First-principles data

Compound; Symmetry; Theory; Permittivity at 633 nm (ε1); Permittivity at 633 nm (ε2)
CaPt2B2C; I4/mmm; r2SCAN; 4.7; 18